First-principles data

Formula	Symmetry	Theory	Bulk modulus K [GPa]
Rh₅Ru₄	I4/mmm	PET-OMAD-S (machine-learned potential)	291
Ca4Pd2Au	R-3m	PET-MAD-S 1.6 (machine-learned potential)	43